TiTaW2 (P-3m1, #164) by r2SCAN → density of states within about 0.4 eV of the Fermi level 0.976 states/eV per atom
CSi5 (P-6m2), Sb substituting for Si (site 5 of 5), 1 in 30 by GFN1-xTB (tight binding) (remark: doubtful: this method may have relaxed the cell to another structure than the given one) → density of states within about 0.4 eV of the Fermi level 0.184 states/eV per atom